DFT results

Al4CoRhRu2 (space group R3m), (11-20) surface, film thickness 4.2 Å by r2SCAN meta-GGA -> D(E) averaged from about 0.2 eV below to about 0.2 eV above EF 0.654 states/eV per atom, spin polarization near EF -20.85 %, largest single-site spin moment (m_max) 1.737 μB
AlGa3Pt2Sc2 (space group Cm), (010) surface, film thickness 6.3 Å by optB88-vdW -> D(E) averaged from about 0.2 eV below to about 0.2 eV above EF 0.735 states/eV per atom
CaGa5Sc4 (space group P4/mmm), (110) surface, film thickness 9.5 Å by r²SCAN+D3(BJ)-ATM+SOC -> D(E) averaged from about 0.2 eV below to about 0.2 eV above EF 0.543 states/eV per atom
CaRu2C2 (space group I4/mmm) by HSE06 hybrid DFT -> D(E) averaged from about 0.2 eV below to about 0.2 eV above EF 0.228 states/eV per atom
Cu2Pd (space group I4/mmm), (001) surface, film thickness 8.9 Å by r2SCAN meta-GGA -> D(E) averaged from about 0.2 eV below to about 0.2 eV above EF 0.309 states/eV per atom
CeRuSn (space group C2/m), (001) surface, film thickness 19.2 Å by DFT (PBEsol) (remark: doubtful: the average over energy may be far from the value at the Fermi level itself, and can even change the other way) -> D(E) averaged from about 0.2 eV below to about 0.2 eV above EF 1.157 states/eV per atom
PdAuIn2 (space group P-3m1), (10-10) surface, 14.5 Å film by BLYP -> D(E) averaged from about 0.2 eV below to about 0.2 eV above EF 0.411 states/eV per atom
Ir5Pt (space group Cmmm) by vdW-DF-cx -> D(E) averaged from about 0.2 eV below to about 0.2 eV above EF 1.024 states/eV per atom
TiIr3 (space group P63/mmc) by HSE06 hybrid DFT -> D(E) averaged from about 0.2 eV below to about 0.2 eV above EF 0.560 states/eV per atom
HfInSe2 (space group R3m), (11-20) surface, film thickness 3.6 Å by MS0 -> D(E) averaged from about 0.2 eV below to about 0.2 eV above EF 0.397 states/eV per atom
BaBi2PdRh (space group P2_1/m) by DFT-LDA -> D(E) averaged from about 0.2 eV below to about 0.2 eV above EF 0.617 states/eV per atom
GeN2SiV4 (space group P-6m2), (11-20) surface, film thickness 7.3 Å by DFT (PBEsol) -> D(E) averaged from about 0.2 eV below to about 0.2 eV above EF 0.881 states/eV per atom